DFT-PBEsol predicts that the (1 0 0) Fe₃Pt surface in I4/mmm (3.7 Å film) has a net spin moment of 2.3 Bohr magnetons per atom.

SevenNet-0 (machine-learned potential) predicts that WMo₂Cr in P4/mmm has an enthalpy of formation of 0.0 eV/atom.

r²SCAN+SOC gives copper incorporated on the ruthenium sublattice (CuRu) in SrRuGe₃ in I4mm (1 in 5) an electronic density of states near the Fermi level (within about 0.4 eV) of 0.433 states/eV per atom.

DFT (LDA) gives the (0 1 0) Ti₅NbIr₆ surface in Immm (10.5 Å film) (remark: doubtful: it includes the strain energy of another functional's geometry) a surface formation energy of 3.6 J/m^2.

hybrid DFT (HSE06) predicts that the (0 0 1) Y₄CTe₂ surface in C2/m (7.3 Å film) has a calculated bandgap of 0.0 eV.

DFT (r2SCAN) predicts that CuAgZnZrSe₄ in C2 has a 50th-percentile optical transition energy of 4.029 eV.

TM predicts that phosphorus incorporated on the sulfur sublattice (PS) (site 2 of 2) in Hf₂TaS₄Se₂ in P-3m1 (1 in 16) (remark: doubtful: it includes the strain energy of another functional's geometry) has an energy of substitution of 2.4 eV.

DFT-PBEsol gives Zr₆RuIn₂ in P-62m an average volume per atom of 21 Å³ per atom.

hybrid DFT (HSE06) predicts that Co₃Ga₂Ge₂ in Immm has an enthalpy of formation of 0.0 eV/atom.

BEEF-vdW predicts that a neutral platinum monovacancy (VPt) (site 3 of 5) in CrRhPt₁₄ in P4/mmm (32-atom cell) has an electronic density of states near the Fermi level (within about 0.4 eV) of 1.390 states/eV per atom, a DOS spin polarization near EF of 13.80 % and a maximum atom-resolved spin moment of 2.681 μB.

hybrid DFT (HSE06) predicts that the (001) surface of Pd3AgZn in C2/m (21.1 Å film) has an electronic density of states near the Fermi level (within about 0.2 eV) of 0.253 states/eV per atom.

HISS predicts that a freestanding sheet of Li₂UBr₆ in P-31c (2 layers) (remark: not the ground state; doubtful) has a calculated bandgap of 4.4 eV.

DFT-PBEsol gives the (1 0 0) Fe₂AlB₂ surface in P4/mbm (8.3 Å film) a vacuum work function of 5.0 eV.

BEEF-vdW gives Ta2NbV2N5 in P3m1 an electronic density of states near the Fermi level (within about 0.4 eV) of 0.157 states/eV per atom.

PET-OMat-S (machine-learned potential) predicts that Pd7SnP2 in Fmmm has an average volume per atom of 16 Å³ per atom.

hybrid DFT (HSE06) gives La2RuCo3 in P63/mmc a calculated bandgap of 0.0 eV.

SOGGA11 gives a substitutional scandium atom (ScRh) in fcc Rh (1 in 27) an electronic density of states near the Fermi level (within about 0.4 eV) of 1.389 states/eV per atom.

DFT (r2SCAN) predicts that tin incorporated on the silicon sublattice (SnSi) in BaAu₂SiSe₄ in I222 (1 in 4) has a lattice parameter a of 6.663 Å, a b-axis lattice constant of 8.145 Å, a unit-cell edge length c of 8.368 Å, an avg. dopant–NN distance (4 neighbors) of 2.555 Å and a per-atom volume change ΔV/V0 of 1.921 %.

DFT-PBEsol gives AuAg₃In in R3m an enthalpy of formation of 0.0 eV/atom.

DFT-PBEsol predicts that the (0 0 1) Ni₅Cu₄ surface in I4/mmm (5.2 Å film) (remark: doubtful) has a net spin moment of 0.3 Bohr magnetons per atom.

DFT (r2SCAN) gives the (1 0 0) Pd₇InSb₂As₂ surface in C2/m (8.1 Å film) a vacuum work function of 4.5 eV.

AM05 predicts that a neutral tin monovacancy (VSn) in Y₂Cu₂GeSn in P3m1 (24-atom cell) has an electronic density of states near the Fermi level (within about 0.4 eV) of 0.396 states/eV per atom.

DFT (r2SCAN) predicts that the (1 1 0) TaNbW₂ surface in P4/mmm (4.5 Å film) has a vacuum work function of 4.6 eV.

PET-OMat-S (machine-learned potential) predicts that the (10-10) surface of LaMn3Ge2 in P63/mmc (7.0 Å film) has a surface formation energy of 1.3 J/m^2.

BEEF-vdW gives a neutral molybdenum-on-tantalum antisite (MoTa) (next to 2 Mo, 2 Ta and 4 W) in Ta₃W₃Mo₂ in Amm2 (32-atom cell, from the pure elements) (remark: doubtful: it includes the strain energy of another functional's geometry) a formation energy of -0.1 eV.

DFT (r2SCAN) predicts that Ba₃La₃YO₉ in R3 has an enthalpy of formation of -3.4 eV/atom.

DFT-PBEsol gives cobalt incorporated on the iridium sublattice (CoIr) in Sr₂CaIr in Pnma (1 in 8) an electronic density of states near the Fermi level (within about 0.4 eV) of 0.611 states/eV per atom.

HSE12s predicts that Hf₃V₃Nb₂Co₄ in I4/mmm has a net spin moment of 0.7 Bohr magnetons per atom.

SevenNet-l3i5 (machine-learned potential) predicts that NaLi₂Nb₃Rh₃In₃ in Imm2 has an average volume per atom of 17 Å³ per atom.

HISS predicts that Mn₃IrRhSe₈ in Cm (remark: not the ground state) has an electronic density of states near the Fermi level (within about 0.4 eV) of 0.141 states/eV per atom, a DOS spin polarization near EF of 98.13 %, a maximum atom-resolved spin moment of 4.678 μB and an energy of mixing ΔE_mix (reference states: Mn₃Rh₂Se₈ and Mn₃Ir₂Se₈, both in space group C2/m) of 0.291 meV atom⁻¹.

optB86b-vdW predicts that silver incorporated on the magnesium sublattice (AgMg) in YbMgSi in Pnma (1 in 8) has an electronic density of states near the Fermi level (within about 0.4 eV) of 0.253 states/eV per atom.

hybrid DFT (HSE06) predicts that Ca2FeWO6 in R3 has an electronic density of states near the Fermi level (within about 0.4 eV) of 0.000 states/eV per atom and a maximum atom-resolved spin moment of 3.592 μB.